DFT results

Q: What does DFT-PBEsol give for Mo-site Os at an edge dislocation with b ∥ ⟨100⟩ in cubic molybdenum (Im-3m, No. 229) (Burgers vector ⟨100⟩, line along ⟨011⟩, glide plane (011), one defect per 8.9 Å of line)?
A: The nearest-neighbor distance of Os at the dislocation core is 2.52 angstrom, the Löwdin atomic charge of Os at the dislocation core is 0.18 e, the distance r from the core center, most stable site is 1.7 angstrom and the excess Voronoi cell volume at its preferred segregation site in the solute-free core is -6.2 %.